Simulation summary

anti-K2NiF4-type Ca4As2O (under biaxial strain of -0.75% in the (100) plane) was studied in HSE, where its volume per atom equals 22.5 A^3/atom.
ordered Cs0.5K0.5GeSb (P3m1) was studied in GGA-PBEsol, where its volume per atom equals 33.2 A^3/atom.